formula	symmetry	case	theory	result
TiCo2Al2	R3m	-3% uniaxial strain along [0001], other dimensions held	PBEsol	mean nearest-neighbor separation 2.422 Å; distance from cobalt to the closest atom in its first coordination shell 2.418 Å; longest Co–X distance (X = first-shell neighbor) 2.740 Å
Ga2Te3	Imm2	-	r2SCAN	volume 32.2 Å^3/atom
CdSnBr6	P-3	-	r2SCAN	electron effective mass m* 0.79 m0
VIrRhCo	Pmmm	-	PBEsol	polycrystalline transverse sound velocity 3.734 km/s; Θ_D (elastic) 531.5 K